{"formula": "InAlBi2", "sg": "R-3m", "case": "(11-20) facet, film thickness 6.4 Å", "xc": "PBE", "N(E) within ~0.2 eV of E_F [states/eV per atom]": 0.760}